First-principles data

## amorphous SiO₂ film surface with an areal OH density of 4.1/nm², reaction Mo(cht)(CO)3 → Mo(cht)(CO)2* + CO (Mo(cht)(CO)3 = tricarbonyl(cycloheptatriene)molybdenum), surface cell area 1.45 nm², p = 10 Pa
transition-state theory on r2SCAN+rVV10 results
remark: this method missed its lab check on sticking probabilities; one patch of a glass that a learned potential made; the slab has a lower form
log10 of net reaction events per site per second at 150 °C, disregarding competing reactions: -10.0
log10 of net reaction events per site per second at 250 °C, disregarding competing reactions: -8.3
log10 of net reaction events per site per second at 350 °C, disregarding competing reactions: -7.2
log10 of net reaction events per site per second at 450 °C, disregarding competing reactions: -6.3